Simulation summary

Within GGA-PBEsol, Cu2InAlS4 in I-42m is found to have a volume of 19.3 Å³ per atom.
Within r²SCAN, Al<sub>3</sub>B<sub>2</sub>N<sub>4</sub>Sb in R3m is found to have a volume of 11.4 Å³ per atom.
Within MACE-MPA-0 (machine-learned potential), HfOSTi in R3m is found to have a volume of 13.3 Å³ per atom.
Within HSE, In3GaNAs3 in P3m1 is found to have a volume of 23.6 Å³ per atom.
Within r²SCAN, Sr4ZnIn in P4/mmm (-2.4% uniaxial strain along [001]) is found to have a volume of 38.6 Å³ per atom.
AlMnV in I4mm was studied in MACE-MPA-0 (machine-learned potential), where its volume equals 12.9 Å³ per atom.
Ga<sub>5</sub>InNPSb<sub>4</sub> in Pmm2 was studied in DFT-LDA, where its volume equals 23.8 Å³ per atom.
Within TM, TaCu3 in Fm-3m is found to have a volume of 12.9 Å³ per atom.
Al8P3As4Sb in Pm was studied in rMS-RPBEl, where its volume equals 23.2 Å³ per atom.
Within GGA-PBEsol, ordered AlSb<sub>0.25</sub>P<sub>0.75</sub> in P2<sub>1</sub> is found to have a volume of 20.3 Å³ per atom.
stannite Cu2CdSnS4 in I-42m (at 1.5 GPa) was studied in revPBE0, where its volume equals 21.4 Å³ per atom.
hafnium(IV) sulfide in R-3m ([0001] axis strained uniaxially by +0.5%) was studied in SevenNet-l3i5+D3(BJ) (machine-learned potential), where its volume equals 22.2 Å³ per atom.